PdSiSe₃ [C2/m] (at 300 K) was studied in r²SCAN+rVV10, where its intragranular κ_lat along the a axis (grain size 100 nm) equals 0.64 W/(m·K), its intragrain lattice thermal conductivity along b for a grain size of 100 nm equals 15 W/(m·K) and its c-axis lattice thermal conductivity of a single 100 nm grain equals 0.81 W/(m·K).
Within r²SCAN, BaScSe2F [P4/mmm] (at 300 K) is found to have an intragranular κ_lat along the a axis (grain size 100 nm) of 2.9 W/(m·K), an intragrain lattice thermal conductivity along b for a grain size of 100 nm of 2.9 W/(m·K) and a c-axis lattice thermal conductivity of a single 100 nm grain of 6.2 W/(m·K).